Calculated properties

LaAuZnSb2 (P3m1) was studied in r²SCAN, where its volume equals 27.9 Å³/atom.
Within MACE-MPA-0 (machine-learned potential), Na6B2AsP3 (R3) is found to have a VRH shear modulus G of 7.93 GPa, an E_VRH of 21.87 GPa, a νH of 0.379, a longitudinal wave speed cL in a polycrystal of 4.514 km/s, a transverse sound velocity vt of the polycrystalline aggregate of 1.992 km/s and a θD from elastic constants of 236.5 K.
Ge3Si2 (I4_1/amd) was studied in MACE-MPA-0 (machine-learned potential) (remark: without LO-TO splitting), where its highest optical phonon frequency at Γ equals 412 1/cm.
Cs2K2OCl2 (I4/mmm) was studied in Hartree-Fock, where its calculated minimum direct band gap equals 9.155 eV.
Within MACE-MPA-0 (machine-learned potential), Rb2HOCl (P21/m) is found to have a VRH shear modulus G of 7.75 GPa, an E_VRH of 19.77 GPa, a νH of 0.276, a longitudinal wave speed cL in a polycrystal of 2.935 km/s, a transverse sound velocity vt of the polycrystalline aggregate of 1.633 km/s and a θD from elastic constants of 183.9 K.
Within PBEsol, BaZn2O3 (Immm) is found to have a lowest optical phonon frequency at Γ (imaginary shown as negative) of 88.59 1/cm.
Within r²SCAN+D3(BJ), SbGaSO6 (P312) (remark: without LO-TO splitting) is found to have a highest optical phonon frequency at Γ of 736 1/cm.
Within PBEsol, Mg3Ir2RhAl3 (P-62m) is found to have a volume of 15.3 Å³/atom.
Within r²SCAN, La4Mg3Ga (R-3m) is found to have a DOS within ~0.2 eV of EF of 1.050 states/eV per atom.
PtNO2F6 (Cmmm) (at 1 GPa) was studied in r²SCAN+D3(BJ), where its unit-cell parameter b equals 6.839 Å, its c equals 5.505 Å, its mass per unit volume equals 4.828 g/cm^3, its mean nearest-neighbor separation equals 1.659 Å, its shortest F–neighbor distance in the first coordination shell equals 1.883 Å and its maximum first-shell bond length around fluorine equals 1.900 Å.
B1 indium phosphide (-2.25% uniaxial strain along [111], other dimensions held) was studied in PBEsol, where its DOS within ~0.2 eV of EF equals 0.511 states/eV per atom, its mean Fermi velocity ⟨vF⟩ equals 7.547 10⁵ m/s, its strain-induced change in total energy equals 4.421 meV per atom and its σ (uniaxial, tension positive) equals -3.118 GPa.
Within MS0, chalcopyrite zinc silicon nitride is found to have a hole conductivity effective mass (directional harmonic mean) of 1.189 m0.
CsAcSSe (R3m) was studied in SevenNet-l3i5+D3(BJ) (machine-learned potential), where its single-crystal elastic constant C44 equals 12.39 GPa, its transverse sound velocity vt of the polycrystalline aggregate equals 1.576 km/s and its θD from elastic constants equals 159.6 K.
3R-molybdenum disulfide (R3m) (+1% uniaxial strain along [0001]) was studied in r²SCAN+D3(BJ), where its cell parameter a equals 3.170 Å, its c equals 18.58 Å, its mass per unit volume equals 4.930 g/cm^3, its mean nearest-neighbor separation equals 2.401 Å, its shortest Mo–neighbor distance in the first coordination shell equals 2.401 Å and its maximum first-shell bond length around molybdenum equals 2.401 Å. When unstrained MoS2 (3R, R3m) is measured, the density is 5.0098 g/cm³ (single crystal). When unstrained MoS2 (molybdenite-3R, R3m) is measured, a = 3.16, c = 18.45 Å.
Within r²SCAN, Sc2Fe3Ir (R-3m) (remark: doubtful) is found to have a lowest optical phonon frequency at Γ (imaginary shown as negative) of 153.2 1/cm.
NbV2Au9 (P-3m1) was studied in r²SCAN, where its ΔEf equals 0.06 eV per atom.